compound	space group	theory	result
BaP2TeS8	R-3	r²SCAN	sulfur 3p occupation number per atom 4.6; band center ε_3p − E_VBM of occupied S states -2.35 eV
PtMg3Y	P2_1/m, no. 11	r²SCAN	yttrium 4d occupation number per atom 2.4; occupied Y 4d band centre relative to E_F -2.22 eV; platinum 5d occupation number per atom 9.2; occupied Pt 5d band centre relative to E_F -3.57 eV
Ca2InSn5	Pbam	r²SCAN	tin 5p occupation number per atom 2.7; occupied Sn 5p band centre relative to E_F -2.70 eV
CoNi3Si4	Pm	r²SCAN	cobalt 3d occupation number per atom 8.1; occupied Co 3d band centre relative to E_F -2.26 eV; nickel 3d occupation number per atom 8.9; occupied Ni 3d band centre relative to E_F -2.95 eV; silicon 3p occupation number per atom 2.9; occupied Si 3p band centre relative to E_F -4.61 eV
K3Nd(C2O4)3·3H2O	P-1	r2SCAN+rVV10	carbon 2p occupation number per atom 1.9; band center ε_2p − E_VBM of occupied C states -6.22 eV; oxygen 2p occupation number per atom 4.8; band center ε_2p − E_VBM of occupied O states -3.16 eV
TiAl2MnO6	R3, no. 146	r2SCAN+U	manganese 3d occupation number per atom 5.2; band center ε_3d − E_VBM of occupied Mn states -2.19 eV; aluminum 3p occupation number per atom 0.7; band center ε_3p − E_VBM of occupied Al states -5.37 eV; titanium 3d occupation number per atom 1.9; band center ε_3d − E_VBM of occupied Ti states -4.44 eV
CuPd3La4	Pmm2, no. 25	r²SCAN	lanthanum 5d occupation number per atom 2.1; occupied La 5d band centre relative to E_F -2.03 eV; lanthanum 4f occupation number per atom 0.2; occupied La 4f band centre relative to E_F -2.10 eV; palladium 4d occupation number per atom 9.2; occupied Pd 4d band centre relative to E_F -3.41 eV
SrCmI4	C2/c, no. 15	r2SCAN+rVV10	Cm 6d orbital occupancy per atom 2.1; Cm 5f orbital occupancy per atom 7.3; mean energy of filled Cm 5f states referenced to the top of the valence band -4.25 eV; iodine 5p occupation number per atom 5.4; band center ε_5p − E_VBM of occupied I states -4.66 eV